DFT results

lead hafnium ruthenium oxide (Pb2HfRuO6) (I4/m, #87), (100) face, 5.6 Å thick film | PBEsol | net magnetic moment: 0.00 μB per atom
lanthanum copper phosphide (LaCu3P2) (C2/m, #12) | SOGGA (remark: doubtful: it includes the strain energy of another functional's geometry) | formation energy: -0.67 eV per atom